Simulation summary

* zircon-type scandium orthoarsenate: HSE06 clamped-ion dielectric permittivity ε(∞) 3.57, lowest zone-centre optical mode frequency 109 cm-1, wavenumber of the highest vibrational mode at the Brillouin zone center with TO–LO splitting 971 cm-1
* CaLaGa3O7 (calcium lanthanum gallium oxide) in Cmm2: r²SCAN clamped-ion dielectric permittivity ε(∞) 3.46, lowest zone-centre optical mode frequency -26 cm-1, wavenumber of the highest vibrational mode at the Brillouin zone center with TO–LO splitting 807 cm-1